{"formula": "COOH adsorbed on W(110)", "xc": "rev-vdW-DF2", "q_Bader(ads) [e]": -0.95, "ΔΦ_ads at an area of 1.14 nm² per adsorbate [eV]": -0.06, "upper end of the adsorbate's harmonic vibrational spectrum [cm^-1]": 3580}
{"formula": "aniline adsorbed on Ge(100)-(2×1), with one Cl on each dimer atom", "case": "coverage 0.78 per nm², intact", "xc": "r²SCAN+rVV10", "total Bader charge summed over the adsorbate atoms, net of nuclear charge [e]": 0.22, "vacuum energy level shift on adsorption [eV]": -0.86}
{"formula": "Co(tmeda)(CH3)Cl adsorbed on Co(0001)", "case": "tmeda: tetramethylethylenediamine", "xc": "rev-vdW-DF2", "remark": "some starts fell apart, so it may be short-lived", "q_Bader(ads) [e]": 0.02, "ΔΦ_ads at an area of 1.33 nm² per adsorbate [eV]": -1.83, "upper end of the adsorbate's harmonic vibrational spectrum [cm^-1]": 3058}
{"formula": "CF3COOH adsorbed on Ir(111)-(2×2)-O with 0.25 ML O in fcc hollows", "case": "molecularly adsorbed at 0.98 per nm²", "xc": "r²SCAN+rVV10", "remark": "at best metastable, as a reacted form is lower in r2SCAN+rVV10; a bond of the surface opens", "total Bader charge summed over the adsorbate atoms, net of nuclear charge [e]": 0.15, "ΔΦ_ads [eV]": 0.33}
{"formula": "EtSH adsorbed on bare α-quartz SiO2(0001), closed by siloxane bridges", "case": "molecularly adsorbed at 0.70 per nm²", "xc": "r²SCAN+rVV10", "total Bader charge summed over the adsorbate atoms, net of nuclear charge [e]": 0.02, "vacuum energy level shift on adsorption [eV]": 0.12}
{"formula": "benzaldehyde adsorbed on Mo(110), with half a layer of O in threefold hollows (2×1)", "case": "molecularly adsorbed at 0.89 per nm²", "xc": "r²SCAN+rVV10", "total Bader charge summed over the adsorbate atoms, net of nuclear charge [e]": -0.68, "ΔΦ_ads [eV]": -0.40}
{"formula": "trisilylamine adsorbed on bare NiSi(010), in the setting Pnma, whose b is the shortest axis", "case": "molecularly adsorbed at 0.89 per nm²", "xc": "r²SCAN+rVV10", "remark": "partly dissociated, with a bond stretched by over 18%; the thin slab distorts; the surface is metastable, as it has a lower form; at best metastable, as a reacted form is lower in r2SCAN+rVV10", "total Bader charge summed over the adsorbate atoms, net of nuclear charge [e]": -0.40, "ΔΦ_ads [eV]": -0.63}
{"formula": "dicobalt hexacarbonyl tert-butylacetylene adsorbed on fluorinated monoclinic ZrO2(-111), with 18.0 F per nm²", "case": "molecularly adsorbed at 0.75 per nm²", "xc": "r²SCAN+rVV10", "remark": "the surface is metastable, as it has a lower form", "total Bader charge summed over the adsorbate atoms, net of nuclear charge [e]": 0.06, "vacuum energy level shift on adsorption [eV]": -0.31}
{"formula": "CH2C(O)CHCHC(CC)CC on Ru(10-11)", "xc": "rev-vdW-DF2", "q_Bader(ads) [e]": -2.09, "ΔΦ_ads at an area of 1.59 nm² per adsorbate [eV]": -0.34, "upper end of the adsorbate's harmonic vibrational spectrum [cm^-1]": 3050}
{"formula": "CH3C(N)CHO on Cu(111)", "xc": "rev-vdW-DF2", "q_Bader(ads) [e]": -0.85, "ΔΦ_ads at an area of 0.9 nm² per adsorbate [eV]": -0.69, "upper end of the adsorbate's harmonic vibrational spectrum [cm^-1]": 3019}
{"formula": "CH3CC* on Si-terminated NiSi2(111)", "xc": "rev-vdW-DF2", "q_Bader(ads) [e]": -1.44, "ΔΦ_ads at an area of 1.15 nm² per adsorbate [eV]": -0.25, "upper end of the adsorbate's harmonic vibrational spectrum [cm^-1]": 3003}
{"formula": "Si(100)-(2×1) with one Cl on each dimer atom and adsorbed Br2", "case": "molecularly adsorbed at 0.85 per nm²", "xc": "r²SCAN+rVV10", "total Bader charge summed over the adsorbate atoms, net of nuclear charge [e]": 0.01, "vacuum energy level shift on adsorption [eV]": 0.03}
{"formula": "atomic H adsorbed on 4H-SiC(0001), with one H on each top Si atom", "case": "surface concentration 1.02E14 cm-2", "xc": "r²SCAN+rVV10", "remark": "at best metastable, as a reacted form is lower in r2SCAN+rVV10; a bond of the surface opens", "total Bader charge summed over the adsorbate atoms, net of nuclear charge [e]": 0.05, "vacuum energy level shift on adsorption [eV]": -0.06, "magnitude of the net Hirshfeld spin moment on the adsorbate [μB]": 0.03}
{"formula": "Ta(NMe2)5 adsorbed on β-Si3N4(0001) with 6.0 F and 6.0 NH per nm²", "case": "molecularly adsorbed at 0.67 per nm²", "xc": "r²SCAN+rVV10", "total Bader charge summed over the adsorbate atoms, net of nuclear charge [e]": 0.04, "vacuum energy level shift on adsorption [eV]": -0.26}
{"formula": "MeOH adsorbed on bare amorphous InGaZnO4", "case": "coverage 0.86 per nm², intact", "xc": "r²SCAN+rVV10", "remark": "one small patch, and a learned potential made the glass", "total Bader charge summed over the adsorbate atoms, net of nuclear charge [e]": 0.04, "vacuum energy level shift on adsorption [eV]": -0.67}
{"formula": "SiH2Cl2 adsorbed on TiN(111), with a full layer of O in the places of the next N", "case": "coverage 1.08 per nm², intact", "xc": "r²SCAN+rVV10", "remark": "an idealized termination", "total Bader charge summed over the adsorbate atoms, net of nuclear charge [e]": 0.02, "ΔΦ_ads [eV]": -0.14}